{"formula": "corundum (Al₂O₃)", "case": "Zr_Al–Si_Al center, charge -1, spin 1/2, about C1 symmetry, nucleus: Al with 6 O at 1.71 to 2.15 Å, 3.38 Å from the atom with the most spin", "xc": "HSE06", "remark": "this charge is never the stable one; the isotropic part lacks core polarization", "smallest-magnitude principal value of the ²⁷Al hyperfine tensor [MHz]": 15.2, "intermediate-magnitude principal component of A(²⁷Al) [MHz]": 15.6, "aluminum-27 A-tensor principal value with the largest magnitude [MHz]": 18.5}
{"formula": "wurtzite AlN", "case": "Zr_Al–S_N center, charge -1, spin 1/2, about C1 symmetry, nucleus: Al with 4 N at 1.86 to 1.96 Å, 2.68 Å from the atom with the most spin", "xc": "HSE06", "remark": "the ground state is unsure; the isotropic part lacks core polarization", "smallest-magnitude principal value of the ²⁷Al hyperfine tensor [MHz]": -1.20, "intermediate-magnitude principal component of A(²⁷Al) [MHz]": -8.50, "aluminum-27 A-tensor principal value with the largest magnitude [MHz]": -9.39}